Q: What does HSE06 give for Hg substituting for Si (Hg_Si) in alpha-quartz SiO2 (space group P3221, no. 154) (charge +1, spin 3/2, about C1 symmetry, nucleus: Hg with 2 O at 1.93 to 1.98 Å, part of the defect, 2.49 Å from the atom with the most spin) (remark: a lower, rearranged state exists; the ground state is unsure; the isotropic part lacks core polarization)?
A: The A_iso(¹⁹⁹Hg) is -267 MHz and the anisotropic ¹⁹⁹Hg hyperfine constant b (A∥ = a + 2b) is -19.0 MHz.

Q: What does DD-PBE0 on HSE06 geometries give for Hg substituting for Sn (Hg_Sn) in cassiterite (SnO2) (charge -1, spin 1/2, about C2h symmetry, nucleus: Hg with 6 O at 2.14 to 2.31 Å, part of the defect and with the most spin) (remark: the isotropic part lacks core polarization)?
A: The A_iso(¹⁹⁹Hg) is -1638 MHz and the anisotropic ¹⁹⁹Hg hyperfine constant b (A∥ = a + 2b) is -169 MHz.

Task: estimate the HSE06 result for Hg substituting for Hf (Hg_Hf) in monoclinic HfO2 (charge -1, spin 1/2, about C1 symmetry, nucleus: Hg with 6 O at 2.12 to 2.40 Å, part of the defect, 2.21 Å from the atom with the most spin) (remark: the isotropic part lacks core polarization).
Answer: A_iso(¹⁹⁹Hg) -1758 MHz and anisotropic ¹⁹⁹Hg hyperfine constant b (A∥ = a + 2b) -116 MHz

Task: estimate the r2SCAN on HSE06 geometries result for Hg substituting for Ga (Hg_Ga) in beta-Ga2O3 (charge 0, spin 1/2, on the Ga site with 6 O at a mean 2.00 Å, about C1 symmetry, nucleus: Hg with 6 O at 2.10 to 2.40 Å, part of the defect and with the most spin) (remark: the isotropic part lacks core polarization).
Answer: A_iso(¹⁹⁹Hg) -1417 MHz and anisotropic ¹⁹⁹Hg hyperfine constant b (A∥ = a + 2b) -150 MHz